Computed values

O<sub>8</sub>W<sub>2</sub>Zr (Pmn2<sub>1</sub>, orthorhombic), neutral W-on-Zr antisite defect (W<sub>Zr</sub>), 44-atom cell
functional: r²SCAN+rVV10
calculated widest gap near the Fermi level: 2.795 eV
calculated gap between filled and empty levels: 0.393 eV
experiment: undoped O8W2Zr (P213): band gap 4.0 eV (powder)

orthorhombic FeSi<sub>2</sub>, S-on-Si substitution (S<sub>Si</sub>) (site 2 of 2), 1 in 16
functional: GGA-PBEsol
remark: doubtful: the moment doesn't fit the electron count, so bands are partly filled on this k-mesh
calculated widest gap near the Fermi level: 0.265 eV
calculated gap between filled and empty levels: 0.000 eV
experiment: undoped FeSi2 (orthorhombic β, Cmce): band gap 0.85 eV (298 K, direct)

Ge<sub>2</sub>N<sub>8</sub>Si<sub>3</sub>Zr (Imm2, orthorhombic), O-on-N substitution (O<sub>N</sub>) (next to 1 Ge and 3 Si), 1 in 16
functional: HSE
calculated widest gap near the Fermi level: 2.749 eV
calculated gap between filled and empty levels: 0.000 eV

O<sub>6</sub>ScY<sub>3</sub> (R-3, rhombohedral)
functional: mBEEF
calculated widest gap near the Fermi level: 5.525 eV
calculated gap between filled and empty levels: 5.525 eV

AlAs<sub>4</sub>B<sub>2</sub>Ga (Amm2, orthorhombic), Pb-on-Ga substitution (Pb<sub>Ga</sub>), 1 in 4
functional: HSE
calculated widest gap near the Fermi level: 0.479 eV
calculated gap between filled and empty levels: 0.000 eV

O<sub>5</sub>TaV (Pmc2<sub>1</sub>, orthorhombic), neutral vacancy on the Ta sublattice (v<sub>Ta</sub>), 28-atom cell
functional: GW (G₀W₀@r²SCAN)
remark: doubtful
calculated widest gap near the Fermi level: 0.975 eV
calculated gap between filled and empty levels: 0.975 eV

ordered Rb<sub>0.4</sub>Na<sub>0.6</sub>Br (C2/m, monoclinic)
functional: DD-RSH-CAM
calculated widest gap near the Fermi level: 7.261 eV
calculated gap between filled and empty levels: 7.261 eV

Ga4AlBP6 (P3m1), neutral Ga vacancy (site 4 of 4), 48-atom cell
functional: r²SCAN
calculated widest gap near the Fermi level: 0.323 eV
calculated gap between filled and empty levels: 0.000 eV